Crystal	Space group	System	Functional	Remark	Result
surface step Rh(acac)3* → Rh(CH₃C(O)CHC(CH₂)O)(acac)2* + H* on a slab of Rh(211) carrying 5.6 preadsorbed NH per nm²	-	1.78 nm² cell, acac: acetylacetonate	rev-vdW-DF2	-	length of the breaking C-H bond in the transition state 1.45 Å; abs(ν_imag) at the TS, rigid slab 844 cm⁻¹; net Bader charge of the adsorbate at the transition state -0.25 e; ZPE difference between transition state and initial state -0.15 eV
Ti2AlN	P63/mmc	Fe on N's site	r2SCAN meta-GGA	-	net Bader charge of iron -1.76 e; μ(Fe) 0 Bohr magnetons; relaxation volume ΔV_rel 16.0 Å³; d_min(Fe-Ti) 2.20 Å
adsorbate-free Pt(111) surface	-	ordered monolayer of the phosphonic acid C11H23O3P (R-PO(OH)2 → RPO3H* + ½ H2, R = undec-10-enyl), 4.28 molecules per nm², 2 per cell	rev-vdW-DF2	this kind of calculation missed its lab check; such changes were mostly too negative	work function change upon coating -1.90 eV
clean β-Si₃N₄(10-10) surface	-	C atom (bonded to 3 H and Si; C-Si 1.83 Å; one of 2 alike) of intact adsorbed SiMe3Cl, coverage 0.76 per nm²	PBEsol ΔSCF on r2SCAN+rVV10 geometries	not checked against measurements; at best metastable, as a reacted form is lower	ΔEB(C 1s) relative to C bound to one Si and 3 H in gaseous (CH3)3SiCl -0.05 eV
hydroxylated rutile SnO2(110), with 4.7 terminal OH and 4.7 bridging OH per nm²	-	adsorbed product of the step O-H* + SiH3(NiPr2) → O-SiH3* + HNiPr2, coverage 0.78 per nm²	r2SCAN on r2SCAN+rVV10 geometries	the product may have lower forms	adsorption-induced vacuum level shift ΔE_vac (relative to the surface without adsorbate) 0.09 eV
amorphous SiO₂ with a surface OH density of 4.1 nm⁻²	-	reaction O-H* + (O)2Ta(NMe2)3* → (O)3Ta(NMe2)2* + HNMe2 (later ligand exchange; following O-H* + Ta(NMe2)5 → O-Ta(NMe2)4* + HNMe2 and then O-H* + O-Ta(NMe2)4* → (O)2Ta(NMe2)3* + HNMe2; the grafted Ta is bonded to two O of the surface), 1.45 nm² cell	transition-state theory on r2SCAN+rVV10	this method missed its lab check on barriers; a higher saddle may lie on the way; one patch of a glass that a learned potential made	barrier-crossing rate constant at 100 °C expressed as log10(k/s⁻¹) 6.4; barrier-crossing rate constant at 200 °C expressed as log10(k/s⁻¹) 7.8; barrier-crossing rate constant at 300 °C expressed as log10(k/s⁻¹) 8.6; barrier-crossing rate constant at 400 °C expressed as log10(k/s⁻¹) 9.3
CH2NC adsorbed on Ni-terminated δ-Ni2Si(100) (axes b < a < c) precovered with 15.3 Si per nm²	-	1.05 nm² cell	rev-vdW-DF2	this method missed its lab check on clean surfaces	energy of formation from CH₄(g), NH₃(g) and H₂(g) 3.16 eV; change in adsorbate binding energy from the clean surface (positive = weakened, negative = strengthened) -0.11 eV
Co(CO)₃(NO)(ads) → Co(CO)₂(NO)(ads) + CO(ads) on the Si-terminated (111) surface of CoSi₂ at a N(CH₃)₂ precoverage of 2.7 nm⁻²	-	1.12 nm² cell	harmonic transition-state theory on optB88-vdW//rev-vdW-DF2	the same calculation in rev-vdW-DF2 missed its lab check on clean surfaces' barriers; any barrier to entering the layer is left out; DFT didn't follow the whole path; may be too fast, as any rise to the separated fragments isn't counted	log10 of the reactive sticking coefficient at 300 °C, neglecting site blocking by the layer -4.5
4H-carborundum	P6₃mc	selenium replacing carbon (Se_C), 4H polytype, charge +2, on the C site with 4 Si at 1.89 Å	r2SCAN meta-GGA	such values missed their lab check	C 1s binding-energy shift from the defect-free crystal in the initial-state approximation (average of 9 atoms 3.1 Å from the defect center) 0.91 eV; C 1s binding-energy shift from the defect-free crystal in the initial-state approximation (average of 3 atoms 3.2 Å from the defect center) 0.93 eV
first transition state in the aqueous cleavage of the Si-H bond of Si(OSiH3)2(SiH3)-H (a cluster model of silicon's native oxide) by water (helped by H3PO4)	-	3 further explicit waters, etchant at 1 mol/L, associative path; at this point: Si-O forms and 2 H transfers	B3LYP-D4/C-PCM	-	Si-H bond distance (bond to the leaving group) 1.491 Å; imaginary frequency magnitude 618 cm⁻¹; bond-forming Si–O distance 1.824 Å; entering group–reaction centre–leaving group angle 86 degrees
amorphous mixed oxide of indium, gallium and zinc in the atomic proportions 2:3:1	-	In atom (neighbours O at 2.06, 2.19, 2.21 and 2.39 Å; H at 1.77 Å; nearest metal Zn at 3.18 Å; 1.72 Å from the defect) at an O vacancy holding one H (charge +1; as H on metal; the missing O was bonded to 1 In, 1 Ga and 1 Zn; nearest metals In at 1.7 Å, Zn at 2.1 Å, Ga at 2.4 Å, In at 3.2 Å and In at 3.4 Å)	LAK ΔSCF on r2SCAN geometries	not checked against measurements; a learned potential made the glass; includes a lasting rearrangement of the glass; without the cell's charged background, about 0.2 eV higher per unit of positive charge	In 3d core-level shift (CLS) from the mean In binding energy in the pristine film 0.38 eV
aqueous conversion of [Ge(H2PO4)(H2O)3]⁺ (seesaw, singlet, ligand bound by 1 phosphoryl O, protonated at phosphoryl O ×2) to [Ge(H2PO4)(H2O)2]⁺ (trigonal pyramidal, singlet, ligand bound by 1 phosphoryl O, protonated at phosphoryl O ×2)	-	balanced by liquid water; ligand, in any protonation state: phosphate	r2SCAN-D4/SMD//B3LYP-D4 with no outer waters	not checked against measurements	Gibbs energy change under standard-state conditions at 25 °C 14.1 kJ mol⁻¹
loss of F⁻ from SiF₃(OAc) on gas-phase electron attachment to leave neutral SiF₂(OAc)	-	-	CCSD(T)//ωB97X-D3(BJ)	not checked against measurements	thermochemical threshold at 0 K 3.72 eV
fluorinated monoclinic HfO2(001), with 7.6 bridging F per nm²	-	F atom (bonded to Hf of the surface) of reacted MoF6 (split into F5Mo (on Hf and O) and F (on Hf)), coverage 0.95 per nm²	r2SCAN ΔSCF on r2SCAN+rVV10 geometries	its lab check passed, but had no case like this; one of several forms of this termination; the surface is metastable, as it has a lower form; other products may be lower	F 1s binding energy (referenced to the vacuum level of the adsorbate-free surface, calibrated to one measured line) 689.92 eV
thermal ALD of Ni on Ni(111) from NiCp(NO), then NH3, then H2	-	doses: 10 Pa for 2 s then 100 Pa for 10 s then 100 Pa for 10 s, with 5 s purges	a mean-field microkinetic model on rev-vdW-DF2 (worse than guessing on published processes)	this model missed its lab check; may miss an oxide, with no Hubbard U; the model has no sink for the precursor's carbon, so any that stays limits growth; the precursor may go on decomposing, so the real window may end far lower; the film may be impure	lowest deposition temperature within the ALD window, scanned from 50 to 400 °C 275 °C
reaction HI* → H* + I* on Al-terminated γ-TiAl(110) precovered with 7.3 I per nm²	-	1.37 nm² cell	harmonic transition-state theory on RPBE//rev-vdW-DF2	the surface itself rearranges; the layer rearranges into a lower form than its reference; the layer has a lower arrangement that the search missed; counts from the reactant's rearranged layer; the search may have missed a lower arrangement of the layer; may include a further rebuilding of the surface; the reactant is unbound in this method, so this means little	base-10 logarithm of the forward reaction rate constant in s⁻¹ at 200 °C 4.3; base-10 logarithm of the forward reaction rate constant in s⁻¹ at 300 °C 5.8; base-10 logarithm of the forward reaction rate constant in s⁻¹ at 400 °C 6.8